Calculations on an adlayer of Cp on Mo(110) (periodic surface cell of 1.12 square nanometres) with optB88-vdW//rev-vdW-DF2 (remark: not checked against measurements; at best metastable in rev-vdW-DF2; a forced packing, past saturation) yield a mean formation energy per adsorbate at 4.5 per nm², against CH4(g) and H2(g) of 4.69 eV.
Calculations on layer of Si adatoms on the (10-15) surface of Ru (periodic surface cell of 1.35 square nanometres) with optB88-vdW//rev-vdW-DF2 (remark: at best metastable in rev-vdW-DF2) yield a mean formation energy per adsorbate at 23.6 per nm², against SiH4(g) and H2(g) of -0.40 eV.
With rev-vdW-DF2, we obtain for CH3C adlayer on Si-terminated C54-TiSi2(111) (periodic surface cell of 1.36 square nanometres) (remark: not checked against measurements; the surface itself rearranges) a mean formation energy per adsorbate at 7.3 per nm², against CH4(g) and H2(g) of 1.99 eV, a mean formation energy per adsorbate at 9.5 per nm², against CH4(g) and H2(g) of 2.20 eV and a mean formation energy per adsorbate at 11.0 per nm², against CH4(g) and H2(g) of 2.48 eV.
With RPBE//rev-vdW-DF2, we obtain for atomic P adlayer on Si-terminated tetragonal MoSi2(112) (periodic surface cell of 1.24 square nanometres) (remark: not checked against measurements; the surface itself rearranges; lies above a mixture of thinner and denser layers in rev-vdW-DF2; may be far too high, as forms that rebuild the surface were set aside) a mean formation energy per adsorbate at 12.1 per nm², against PH3(g) and H2(g) of -0.02 eV.